scalar-relativistic r2SCAN predicts that an isolated system of one neutral cadmium atom and one neutral thallium atom (lowest electronic state found, relative to the separate atoms) (remark: not checked against measurements) has an interatomic potential energy U(r) at r = 0.9 Å of 517.7 eV, an interatomic potential energy U(r) at r = 1 Å of 331.2 eV and an interatomic potential energy U(r) at r = 1.1 Å of 216.0 eV.